First-principles data

Formula	Symmetry	Case	Functional	Remark	Result
reaction ZrCp2Cl2* + H* → ZrCpCl2* + CpH* on Al-terminated D023-ZrAl3(110)	-	-	rev-vdW-DF2	this method puts whole depositions too far uphill	reaction energy (each species adsorbed separately) -0.38 eV
diffusion of Hf along the fcc Ir Σ5 (210)[001] symmetric tilt GB	-	-	RPBE	the same calculation in r2SCAN missed its lab check; may depend on the cell's width	activation energy in the easiest direction minus the bulk's -1.10 eV; activation energy in the easiest direction minus the bulk's, plus the segregation energy -1.91 eV
wurtzite GaN	-	Li interstitial neighboring Ga-site Li, charge +1, spin 1, about Cs symmetry, nucleus: Ga with 4 N at 1.91 to 2.00 Å and 1 Li at 2.48 Å, 2.0 Å from the atom with the most spin	PBEsol on HSE06 geometries	the isotropic part lacks core polarization	isotropic ⁶⁹Ga hyperfine coupling a -30.2 MHz; axial ⁶⁹Ga hyperfine coupling b (A∥ = a + 2b) 1.27 MHz
Si(110) with every atop Si site capped by one H atom	-	ordered monolayer of the alkene C8H8 (Si-H* + R-CH=CH2 → Si-CH2CH2R*, R = phenyl), Γ = 3.19 molecules nm⁻², 2/cell	BEEF-vdW on rev-vdW-DF2 geometries	this kind of calculation missed its lab check; such changes were mostly too negative	change in work function on coating (the step in the vacuum level, with no band bending) -0.26 eV
gaseous CoCp(CO)(SMe2)	-	name: carbonyl(cyclopentadienyl)(dimethyl sulfide)cobalt	binary-encounter-Bethe (BEB) theory on G0W0 levels//ωB97X-D3(BJ)	not checked against measurements; a ground state's spin is unsure	peak total electron-impact ionization cross section 30.2 Å²; electron energy at the peak of the ionization cross section 80 eV
Ru(0001) + 1/4 ML O (hcp hollows, 2×2)	-	gain peak (mostly the antisymmetric C-H stretch of CH3 bonded to Pt; the higher in wavenumber of 2 such) in the infrared difference spectrum (after less before, reacting groups only, field normal to the surface, 20 cm-1 line width) of the step Pt(MeCp)Me3 → C9H15Pt* + H* (Pt(MeCp)Me3 dissociates at a C-H bond of the ring's methyl), supercell cross-section 1.0 nm²	r2SCAN+rVV10	not checked against measurements; the product may have lower forms	infrared intensity gained (per cell, as that of one line of the same height) 19 km/mol
hydroxylated (0001) surface of hexagonal La$_2$O$_3$ with 10.0 OH groups per nm²	-	reaction OH* + tBuOH → OtBu* + H2O (surface group's replacement), periodic surface cell, 1.20 nm²	ωB97M-V//r2SCAN+rVV10	not checked against measurements; no saddle was found; the barrier may be largely the molecule's release from another site; the product isn't quite the equation's	activation barrier (from the adsorbed state) 1.07 eV
Mg-Ge codoped zincblende GaN with 8.33% and 8.33% of the cations replaced, respectively	-	fully relaxed Ga$_{40}$Mg$_4$Ge$_4$N$_{48}$ supercell, one special quasi-random structure	r2SCAN	not checked against measurements	lattice constant a 4.509 Å
gaseous SnF2	-	name: tin difluoride	binary-encounter-Bethe (BEB) theory on G0W0 levels//ωB97X-D3(BJ)	not checked against measurements	electron energy at the peak of the ionization cross section 92 eV
monoclinic ZrO$_2$	P2$_1$/c, monoclinic	Zr-site Ti neighboring O-site N, charge +4, at a 3-fold site of O, C1 symmetry, local vibrational mode: the 2nd highest of 2, an asymmetric O-N-O stretch	RPBE at r2SCAN's lattice	its lab check passed, but had no case like this	harmonic wavenumber 885 cm-1
ceria (CeO$_2$)	Fm$\bar{3}$m, cubic	Ce-site Pt	r2SCAN	-	distance from the Pt atom to its nearest neighbour, O (charge +6) 1.93 Å; displacement of the Pt atom from the lattice site (charge +6) 0.50 Å; distance from the Pt atom to its nearest neighbour, O (charge +3) 1.90 Å; displacement of the Pt atom from the lattice site (charge +3) 0.27 Å; distance from the Pt atom to its nearest neighbour, O (charge +2) 1.94 Å; displacement of the Pt atom from the lattice site (charge +2) 0.25 Å
gaseous BF2Br	-	name: bromodifluoroborane	G0W0@ωB97X-D3(BJ)//ωB97X-D3(BJ)	not checked against measurements	binding energy of occupied level 8 (counted from the highest, with levels of like energy grouped) 20.8 eV; binding energy of occupied level 9 (counted from the highest, with levels of like energy grouped) 25.3 eV; binding energy of occupied level 10 (counted from the highest, with levels of like energy grouped) 38.6 eV; binding energy of occupied level 11 (counted from the highest, with levels of like energy grouped) 39.5 eV
amorphous Ga-Zn mixed oxide with a molar Ga-to-Zn ratio of 5:1	-	O atom (neighbours Ga at 1.82 Å (which has 4 O), Ga at 1.91 Å (5 O), Ga at 2.01 Å (6 O)), sample 7, generated by quenching, no defect introduced	r2SCAN ΔSCF	not checked against measurements; a learned potential made the glass	core-level O 1s binding-energy shift (relative to its element's mean in the defect-free film) -0.55 eV
substitutional Te at the Σ5(210)[001] symmetric tilt grain boundary in fcc Cu	-	one tellurium atom for every 0.14 nm² of grain boundary, elongated normal to it at 0 K with transverse dimensions constrained, 30-site bicrystal of least width 3.6 Å, boundaries separated by 12 Å, strain based on the clean bicrystal's length, positive values tensile	PBEsol	not fully relaxed	normal stress (at 21% strain) 7.2 GPa; normal stress (at 24% strain) 7.7 GPa
hydroxylated rutile SnO2(110), with 4.7 terminal OH and 4.7 bridging OH per nm²	-	reaction O-InCl2* + H2O → O-InCl(OH)* + HCl (co-reactant's ligand exchange; following O-H* + InCl3 → O-InCl2* + HCl; the grafted In is bonded to one O and one OH of the surface), 1.29 nm² cell	transition-state theory on rev-vdW-DF2//r2SCAN+rVV10	r2SCAN+rVV10 missed its lab check on barriers; sensitive to the slab's thickness; the products lie above the transition state	log10 of the rate constant of crossing the barrier in s⁻¹ (from the adsorbed state, 300 °C) 4.3; log10 of the rate constant of crossing the barrier in s⁻¹ (from the adsorbed state, 400 °C) 5.6
aqueous-phase rupture of the Hf–N linkage in Hf(OH)$_3$-NHHf(OH)$_3$, a molecular model of surface-oxidised hafnium nitride, by H$_2$O$_2$ whose O–O bond stays unbroken	-	3 added explicit waters, c(etchant) = 1 mol/L, via initial addition of the new group to the metal	PBE0-D3(BJ)/SMD//B3LYP-D4	this method missed its lab check; the change with temperature is unreliable; the metal has fewer neighbors than in many solids, so may react far more easily than its film; the metal may hold too few waters; ωB97M-V's barriers on metals are below measured ones; forms with a further bridge, which can be much lower, were left out	log10 of the Eyring rate per bond in s⁻¹ (80 °C, 1 mol/L of etchant) 3.4